Simulation summary

Task: estimate the HISS result for an interstitial O2 molecule in amorphous In-Ga-Zn oxide (In:Ga:Zn = 2:3:1) (at a site beside a void where it rests at charge 0 as a triplet O2 molecule, with O bonded to In at 2.56 Å, and O bonded to no metal) (remark: a learned potential made the glass; not checked against measurements, and a related check on crystals missed; one site in one model).
Answer: transition level below conduction band (0/-2) 1.04 eV, transition level below conduction band (0/-1) 1.00 eV and transition level below conduction band (-1/-2) 1.09 eV